DFT results

Compound; Symmetry; Case; Method; Remark; Result
Al₂O₃(0001) (α phase, clean surface); -; Cl atom (bonded to Al of the surface) of reacted SnCl4 (split into Cl3Sn (on Al and O) and Cl (on Al)), surface concentration Γ = 0.73 nm⁻²; r²SCAN on r²SCAN+rVV10 geometries; other products may be lower; "ground-state Bader charge of Cl -0.85 e; atoms-in-molecules (AIM) charge on Cl with the core vacancy present and its charge counted 0.03 e; Bader electrons gained by the adsorbate upon core-hole creation (overestimates the charge transfer) 0.13"
oxidation of the Si–Ge bond in the SiGe cluster model SiF₃-GeH₃ by HO₂⁻ in water; -; 3 additional explicit waters, etchant concentration 1 mol L⁻¹, via a stepwise oxidation mechanism, not the lowest route located; PBE0-D3(BJ)/SMD//B3LYP-D4; "this method missed its lab check; rough, as a constrained structure stands in for a saddle; ωB97M-V's barriers for Ge and SiGe are far above those from measured etch rates"; Gibbs free energy barrier at 25 °C (largest rise from the reactants or any preceding minimum) 40.5 kJ mol⁻¹
diffusion of the Si self-interstitial in bulk MnP-type NiSi; -; -; DFT (PBEsol); "not checked against measurements; the defect's lowest form includes an antisite, and might come apart"; barrier to migration 1.13 eV
alpha-quartz silicon(IV) oxide; -; hafnium–hydrogen defect pair (Hf_Si–Hᵢ), net magnetization 1 μB (q = 0), 0 μB (q = -1), metastable geometry for q = 0; HISS; one charge is never the lowest (negative U); "ΔQ (0/-1) 4.91 amu^½ Å; maximum atomic displacement between charge states 0 and -1 1.07 Å"
a-InGaZnO (In:Ga:Zn = 3:1:1); -; "In atom (bonded to 5 O; 3.87 Å from the defect) at an O vacancy (charge +2; the missing O was bonded to 3 In; nearest metals In at 2.6 Å, In at 2.6 Å, In at 2.7 Å, In at 3.1 Å and In at 3.5 Å)"; HSE06 on r²SCAN geometries; "such values missed their lab check, which had only other elements; a learned potential made the glass"; QCC C_Q for In-115 -151 MHz
freestanding (001)-oriented ZrO₂ thin film 4 cation layers thick, cut from the ferroelectric orthorhombic Pca2_1 phase; -; polar axis: c, adsorbates: none, face labels: as-cut polarization; r²SCAN+rVV10; "not checked against measurements; the film left that phase as it relaxed, and what it became depends on the search"; "excess stress per surface in the direction of the 5.06 Å cell edge (positive values tensile) 1.39 N/m; surface excess stress per side of the slab, at right angles to the 5.06 Å cell axis (negative if compressive) 4.32 N/m; magnitude of the excess shear force per unit length per face along the 5.06 Å cell edge 5.26 N/m"
antipolar Pbca-ZrO₂ with 6.25% of the host cations replaced by titanium; -; on a (001) polar-phase template at -1% epitaxial strain, in its own energetically favored orientation, one Zr₃₀Ti₂O₆₄ quasirandom configuration; DFT-LDA; not checked against measurements; "smallest of the three pseudocubic lattice parameters 4.945 Å; pseudocubic lattice parameter b_pc, with a_pc ≤ b_pc ≤ c_pc 5.038 Å; longest pseudocubic axis 5.149 Å"
gas-phase reaction BH3 → BH2 + H; -; -; RPBE//PBE0-D3(BJ); not checked against measurements; reaction enthalpy Δ_rH at T = 298 K 414.7 kJ mol⁻¹
interface of fcc Rh(111) with overlying CsCl-type RuAl(110); -; bottom → top, 10:5 surface cells, ε_max = 2.5%, close-packed rows ∥; DFT (PBEsol); "the same calculation in r2SCAN missed its lab check; an idealized interface"; work of adhesion between lower rhodium and upper RuAl 4.76 J/m2
interstitial F in an amorphous SiO₂ stack with Mo(110) electrodes on both sides and 1.8 extra O per nm²; -; interface #1, 1.7 Å from the electrode's outermost atomic layer, 8.9×10¹³/cm²; DFT (PBEsol); "one site in one model; includes a wider rearrangement of the stack; not checked against measurements"; defect formation energy at the electrode Fermi level, referenced to F₂ molecules -4.02 eV
amorphous In-Ga-O with In:Ga = 1:5; -; In atom (bonded to 6 O at 2.13 to 2.64 Å), no defects, quench #2; LAK on r²SCAN geometries; "such values missed their lab check, which had only other elements; a learned potential made the glass"; QCC C_Q for In-115 286 MHz
pristine Cu(111); -; "(cyclopentadienyl)tris(dimethylamido)hafnium adsorbed on a full inhibitor layer of hexanethiol (bound by HexSH → C6H13S* + ½ H2; 6.1 per nm²), 1.48 nm² supercell"; r²SCAN+rVV10; -; "min. d(H···H) between adsorbate and inhibitor 2.23 Å; h(Hf) of the precursor above the uppermost heavy atom of the unperturbed layer 4.3 Å; total Bader charge of the adsorbed molecule 0.01 e"
process e⁻ + C₂HCl₃ → CHClCCl⁻ + Cl (DEA, gas phase, product anion as loosely associated fragments); -; parent molecule: trichloroethylene; CCSD(T)//ωB97X-D3(BJ); not checked against measurements; thermodynamic threshold energy at 0 K 0.78 eV
O vacancy with one H inside, in amorphous InGaO (cation ratio In:Ga = 3:1); -; -; DD-PBE0; "a learned potential made the glass; not checked against measurements; leaves out sites that trap nothing; some of its traps are shallow in r2SCAN, and may ionise in a larger cell"; "std. dev. of the charge-state transition level ε(+1/-1) over sites 0.34 eV; std. dev. of ε(+1/-1) across sites, each charge state taken after any hop to lower energy 0.37 eV"
wurtzite AlN doped with 4.17% Sc on the cation sites; -; no applied stress, one SQS realization with cell contents Al₄₆Sc₂N₄₈, uniformly poled (one domain); DFT (PBEsol); -; "stress-form piezoelectric constant (e33) 1.68 C m⁻²; stress-form piezoelectric constant (e31) -0.66 C m⁻²; stress-form piezoelectric constant (e15) -0.34 C m⁻²; effective e31 of a clamped film -1.23 C m⁻²"
bare TiN(100); -; "surface Ti atom (bonded to 5 N, and to S of the adsorbate; 0.1 Å below the adsorbate-free surface's top heavy atom) beside intact adsorbed thiophene, coverage 0.86 per nm²"; PBEsol ΔSCF on r²SCAN+rVV10 geometries; its lab check passed, but had no case like this; Ti 2p3/2 BE shift from the substrate signal 0.06 eV
model native oxide of Mo: a-MoO₃, 4.1 OH nm⁻²; -; "reaction MoCl5 → MoCl4* + Cl* at a full inhibitor layer of aniline (bound by aniline + OH* → C6H6N* + H2O; 2.7 per nm²), less one molecule per cell,, 1.46 nm² supercell"; optB88-vdW//r²SCAN+rVV10; "not checked against measurements; a structure isn't fully relaxed; from a constrained structure, not a true saddle; one patch of a glass that a learned potential made"; "transition-state energy relative to the separated reactants -0.81 eV; activation barrier from the adsorbed state 1.09 eV; E_TS(inhibited) − E_TS(uninhibited), each at its best site 0.07 eV"
sinoite (disilicon dinitride oxide); -; iridium atom occupying a silicon lattice site (Ir_Si); r²SCAN with HSE06 band edges; such peaks were too low in GaN; luminescence band maximum for radiative capture of a hole by the defect with charge -1 2.54 eV
ZnInGaO₄ (IGZO); R3m; rhodium atom occupying a zinc lattice site (Rh_Zn), under the most favourable growth conditions for the dopant, Δμ_Rh = 0 eV and Δμ_Zn = -1.7 eV relative to the elemental phases; r²SCAN with HSE06 band edges; not checked against measurements; "defect formation energy at the valence band maximum (q = +2) -2.06 eV; defect formation energy at the valence band maximum (q = +1) -0.66 eV; defect formation energy at the valence band maximum (q = 0) 2.31 eV; energy of defect formation with the Fermi level at the gap centre 0.85 eV"
e + WF₂(OH) → F + WF(OH)+ + 2e (dissociative ionization, gas phase); -; -; r²SCAN-D4//ωB97X-D3(BJ); "not checked against measurements; a ground state's spin is unsure"; thermodynamic threshold energy at 0 K 13.05 eV
MoOCl₂ on Si-terminated tetragonal MoSi₂(112); -; -; detailed balance with unit sticking on RPBE//rev-vdW-DF2; "the same calculation in rev-vdW-DF2 missed its lab check on binding energies; some starts fell apart, so it may be short-lived"; "log10 k_des (s⁻¹) at 200 °C -7.7; log10 k_des (s⁻¹) at 300 °C -3.1; log10 k_des (s⁻¹) at 400 °C 0.1"
gaseous GaBr3(py); -; name: tribromo(pyridine)gallium; r²SCAN-D4//ωB97X-D3(BJ); not checked against measurements; "vertical IP 9.05 eV; AIE 8.83 eV; vertical electron affinity EA_v 0.97 eV; electron affinity (adiabatic) 1.49 eV; VDE (anion) 1.77 eV"
amorphous In-Ga-Zn oxide (In:Ga:Zn = 5:1:6); -; Zn atom (bonded to 4 O at 1.90 to 2.03 Å), defect-free, quenched sample 3; r²SCAN with semicore states; "such values missed their lab check; a learned potential made the glass"; ⁶⁷Zn quadrupole coupling C_Q (eQV_zz/h) -20.2 MHz
NaTl-type lithium aluminide; -; r2SCAN-optimized geometry; HSE06 hybrid DFT; -; "Sharvin conductance per unit area through the (001) plane 0.145 ×10¹⁵ S/m²; Sharvin conductance per unit area through the (110) plane 0.145 ×10¹⁵ S/m²; Sharvin conductance per unit area through the (111) plane 0.142 ×10¹⁵ S/m²"